Simulation summary

* TaS<sub>2</sub>I<sub>2</sub> (space group P-1): r²SCAN+rVV10 E<sub>form</sub> -0.70 eV per atom